Simulation summary

(10-10)-oriented HfNiAl surface (P-62m), film 11.8 angstroms in thickness by v2-sregTM => N(E) within ~0.2 eV of EF 0.578 states/eV per atom